Calculated properties

rev-vdW-DF2//r2SCAN+rVV10 gives the reaction [C2H3O2]* + Ru(dmbd)(CO)3 → [C2H3O2]Ru(dmbd)(CO)2* + CO (Ru(dmbd)(CO)3 = tricarbonyl(2,3-dimethylbutadiene)ruthenium) at a full inhibitor layer of acetic acid (bound by AcOH + OH* → C2H3O2* + H2O; 3.4 per nm²), less one molecule per cell, on amorphous SiO2 with 4.1 OH per nm² (1.45 nm² cell) (remark: not checked against measurements; an unconfirmed saddle; one patch of a glass that a learned potential made; the slab has a lower form) an apparent barrier (transition state vs. separated reactants) of 1.08 eV and an activation energy E$_a$ referenced to the adsorbed state of 1.73 eV.
HSE06 on r2SCAN geometries predicts that silicon-doped GaAs (F-43m) with a dopant concentration of 6.9×10²⁰ atoms/cm³ (3.12% of the arsenic replaced) (periodically repeated neutral dopants, lattice constants fixed at the undoped r2SCAN values, no SOC) (remark: not checked against measurements) has a shift of the valence band maximum on doping, referenced to the host atomic cores of 0.121 eV, a valence-band-edge spectral weight after doping of 97 %, a Si character of the VBM of 3.5 %, a doping-induced conduction band edge shift (aligned at the host cores) of 0.086 eV, an unfolded spectral weight of the conduction band minimum of 95 % and an atom-projected weight of Si at the conduction band edge E$_C$ of 0.7 %.
r²SCAN predicts that the C–C complex (C$_\text{S}$–C$_\text{S}$) in 2H-tungsten disulfide in P6$_3$/mmc, no. 194 (2H polytype, at the measured lattice, charge -2, atom: W with 2 C at 2.03 Å and 4 S at 2.39 Å, 2.0 Å from the defect) has a ground-state partial charge on tungsten from Bader analysis of 1.54 e and a defect-induced change in the Bader charge on tungsten of 0.16 e.
PBEsol + harmonic transition-state theory on rescaled r2SCAN geometries and vibrations gives one chlorine atom introduced into the amorphous Ta$_4$N$_5$ structure (averaged over the simulated samples, no tunneling contribution) (remark: not checked against measurements; a most stable site has a host atom moved to another place, and a lower one may have been missed; the glass itself settled at a site, which makes this unsure; an unconverged hop may be higher; leaves out a cell with no converged saddle; for H in metallic glasses such barriers are mostly above the measured ones; a learned potential made the glass; may be off by several orders of magnitude) a log10 diffusivity (m²/s, 25 °C) of -61.8, a log10 diffusivity (m²/s, 100 °C) of -50.8 and a log10 diffusivity (m²/s, 400 °C) of -31.1.
scalar-relativistic Hartree-Fock predicts that an isolated pair of neutral Cu and W atoms (lowest electronic state found, head-on collision, by centre-of-mass energy) (remark: not checked against measurements) has a distance of closest approach at 300 eV of 0.861 Å, a distance of closest approach at 1000 eV of 0.650 Å and a distance of closest approach at 3000 eV of 0.4757 Å.
HSE06 on r2SCAN+rVV10 geometries predicts that the 180° (100) domain wall of tetragonal PbTi$_{0.833}$Zr$_{0.167}$O$_3$ (one randomly generated configuration with 180 sites) (remark: not checked against measurements; the walls aren't all flat; may not be converged with the cell's length) has a mean areal energy barrier for flat-wall motion over one step of 94 mJ/m².
TASK on r2SCAN geometries predicts that Ge (Fd-3m) doped with 0.781 at.% substitutional Si (3.4×10²⁰ cm⁻³) (periodic dopants in charge state q = 0, undoped lattice parameters from r2SCAN, w/o SOC, CB edge taken as E$_c$(L)) (remark: not checked against measurements) has a doped-to-undoped conduction band velocity ratio at the filling level for one electron per dopant, corrected for supercell band folding of 1, a spectral weight retained by the unfolded CB at the energy that one electron per dopant would fill it to of 100 %, a Si contribution to the conduction band at the energy reached by filling it with one electron per dopant of 0.6 % and a fraction of the conduction band on the replaced host atom prior to doping, at the filling level for one electron per dopant of 0.8 %.
r²SCAN predicts that an ordered substitutional alloy with Mg occupying 1/8 of the Al sites in aluminum nitride in P6$_3$mc, no. 186 (hexagonal wurtzite, P3m1-symmetric Al$_7$MgN$_8$ cell with no net charge, stretched along [0001], free of lateral and shear stress) has a total magnetic moment of the 16-atom cell at a tensile strain of 12.5% of 1 μ_B, a total magnetic moment of the 16-atom cell at a tensile strain of 14.2% of 1 μ_B, a total magnetic moment of the 16-atom cell at a tensile strain of 14.7% of 1 μ_B, a total magnetic moment of the 16-atom cell at a tensile strain of 15% of 1 μ_B and a total magnetic moment of the 16-atom cell at a tensile strain of 15.3% of 1 μ_B.
ωB97M-V//ωB97X-D3(BJ) predicts that the gas-phase dissociation HfH4⁺ (rearranged) → HfH3⁺ + H (remark: not checked against measurements) has a dissociation energy at 0 K of 1.73 eV.
r2SCAN+rVV10 predicts that the etch step *HfCl + HCl(g) → *HfCl-Cl + H (on 1 O) (HCl splitting its H-Cl bond; once the site has reacted with 1 HCl) on clean (-111) facet of m-HfO$_2$ (1.31 nm² supercell) (remark: the saddle covers only a later part of the step) has a Bader charge of the reacting Hf atom at the transition state of 2.70 e, a Bader charge of the reacting O atom at the transition state of -1.32 e, a Bader charge of the reacting Cl atom at the transition state of -0.72 e and a Bader charge of the reacting H atom at the transition state of 0.62 e.
transition-state theory on ωB97M(2)//PBE0-D3(BJ) predicts that the gas-phase reaction LaI3 + H2O → LaI2(OH) + HI (remark: not checked against measurements; the saddle lies below the separated products; the reactants first form a complex; the barrier from the reactants' complex may be much higher) has a base-10 logarithm of the per-molecule reaction rate in s⁻¹ at 200 °C and p(co-reactant) = 100 Pa of 4.0, a base-10 logarithm of the per-molecule reaction rate in s⁻¹ at 300 °C and p(co-reactant) = 100 Pa of 4.2 and a base-10 logarithm of the per-molecule reaction rate in s⁻¹ at 400 °C and p(co-reactant) = 100 Pa of 4.2.
HISS gives the vacancy–F complex (Vac$_\text{Ge}$–F$_\text{i}$) in diamond-cubic germanium (total magnetization (μB): 1 for q = 0, 2 for q = -1) (remark: the spin is unsure) a mass-weighted lattice relaxation ΔQ between the 0 and -1 charge states of 3.39 amu^½ Å and a ΔR$_{max}$ between charge states 0 and -1 of 0.16 Å.
CCSD(T) with measured sublimation enthalpies and rev-vdW-DF2's formation energy of the solid predicts that the reaction TiF4(g) + 3 SiCl4(g) + 6 H2(g) → TiSi2(s) + SiF4(g) + 12 HCl(g) has an enthalpy of reaction at 298 K of 6.73 eV.
RPBE//rev-vdW-DF2 gives the reaction (CH3)3CNH2* → (CH3)3CNH* + H* on Si-terminated tetragonal WSi2(112) (remark: not checked against measurements) an energy of reaction with all species adsorbed separately of -0.48 eV.
ωB97X-D3(BJ) gives the gas-phase ligand exchange SiCl4 + SiH2Cl2 → SiHCl3 + SiHCl3 a Δ$_r$S(298 K, 1 bar) of 10.1 J/(mol K) and a reaction zero-point energy change ΔE$_{ZPE}$ of 1.4 kJ/mol.
ωB97M-V//PBE0-D3(BJ) predicts that the gas-phase reaction BHCl2 → BCl + HCl (remark: this method missed its lab check on main-group barriers) has a transition-state enthalpy relative to reactants at 298 K, one step of 360.9 kJ/mol.